Computed values

Al-site Si neighboring Al-site La in sapphire (alumina) (charge 0, spin 1/2, about C1 symmetry, nucleus: O with 1 Si at 1.69 Å and 3 Al at 1.89 to 2.10 Å, 1.69 Å from the atom with the most spin) was studied in PBEsol on HSE06 geometries (remark: this charge is never the stable one; the sign means little, as η is near 1), where its quadrupole coupling eQVzz/h of ¹⁷O equals -2.84 MHz.
O-site Se in monoclinic zirconia (charge -1, spin 1/2, on the O site with 3 Zr at a mean 2.09 Å, about C1 symmetry, nucleus: O with 4 Zr at 2.14 to 2.28 Å, 2.14 Å from the atom with the most spin) was studied in r²SCAN on HSE06 geometries, where its quadrupole coupling eQVzz/h of ¹⁷O equals -0.40 MHz and its net spin on the atom (in its Voronoi cell) equals 0.063 electrons.